LaTi₂Zn [P4mm]
functional: rev-vdW-DF2
remark: doubtful: it includes the strain energy of another functional's geometry
E_f: 0.05 eV atom⁻¹

K₂O [Pnma]
functional: PBEsol
E_f: -1.03 eV atom⁻¹
lab value: K2O (Fm-3m): formation enthalpy = -1.249 eV/atom (298 K)

La₂MgO₆Si [R3̄]
functional: r2SCAN
E_f: -3.44 eV atom⁻¹

S₄Se₂TiV₂ [P3̄m1]
functional: vdW-DF-cx
remark: doubtful: it includes the strain energy of another functional's geometry
E_f: -1.21 eV atom⁻¹

CoH₆Y [R3̄m]
functional: RPA@r2SCAN
E_f: -0.31 eV atom⁻¹

Ni₂RhSc₃ [P4/mmm]
functional: r2SCAN+rVV10
E_f: -0.67 eV atom⁻¹

AlCdMgPt₂ [I4̄m2]
functional: HSE06
E_f: -0.68 eV atom⁻¹

GePt₂Zn₂ [P3̄m1]
functional: MS1
remark: doubtful: the cell isn't fully relaxed
E_f: -0.43 eV atom⁻¹

ordered Ir₂Ge₀.₅Si₀.₅ [P4/mmm]
functional: MS-PBEl
E_f: -0.19 eV atom⁻¹

AgAuCu [P3m1]
functional: HSE06
E_f: 0.00 eV atom⁻¹

half-Heusler GeHfPt
functional: HSE06
remark: doubtful: it includes the strain energy of another functional's geometry
E_f: -1.15 eV atom⁻¹

NbWSnP [Imm2]
functional: LDA
E_f: -0.22 eV atom⁻¹

AlNaTe₂ [P3̄m1]
functional: HSE06
remark: doubtful: it includes the strain energy of another functional's geometry
E_f: -0.74 eV atom⁻¹

Se₄VZr [C2/m]
functional: rVV10
E_f: -0.92 eV atom⁻¹

HfTaW2Mo4 [P4/mmm]
functional: AM05
E_f: -0.10 eV atom⁻¹

Ge₂Sn [P4/nmm]
functional: vdW-DF-cx
remark: doubtful: it includes the strain energy of another functional's geometry
E_f: 0.20 eV atom⁻¹

Cd₃PbSSe₂Te [Cm]
functional: PET-OMat-S (machine-learned potential)
E_f: -0.51 eV atom⁻¹

O₄ScY [Cm]
functional: r2SCAN+D3(BJ)-ATM
remark: doubtful: it includes the strain energy of another functional's geometry
E_f: -3.21 eV atom⁻¹

LaSi₂Zn₂ [P4/mmm]
functional: r2SCAN
E_f: -0.42 eV atom⁻¹

BeCdP₄Sn₂ [I4̄]
functional: PET-OMat-S (machine-learned potential)
E_f: -0.16 eV atom⁻¹

Ba₄O₈SnZr [Cmmm]
functional: LDA
E_f: -3.19 eV atom⁻¹

AuGaSTe [I2₁2₁2₁]
functional: r2SCAN+D3(BJ)-ATM
E_f: -0.32 eV atom⁻¹

Nb₃Ta₄W [P4/mmm]
functional: HSE06
remark: doubtful: it includes the strain energy of another functional's geometry
E_f: -0.02 eV atom⁻¹

BeTe₆Zn₅ [P3m1]
functional: HSE06
E_f: -0.57 eV atom⁻¹